First-principles data

GeVTe$_{4}$ (Cmc2$_{1}$)
functional: r²SCAN+rVV10
layer thickness d (between outermost atomic centres): 7.02 angstrom
layer-to-layer distance in the crystal: 7.94 angstrom
closest atomic contact between neighboring layers: 3.69 angstrom

GaZnBa$_{2}$ (R3m)
functional: r²SCAN+rVV10
layer thickness d (between outermost atomic centres): 4.21 angstrom
strain ε of the layer when freed from the bulk: 1.8 %
layer-to-layer distance in the crystal: 8.66 angstrom
closest atomic contact between neighboring layers: 4.96 angstrom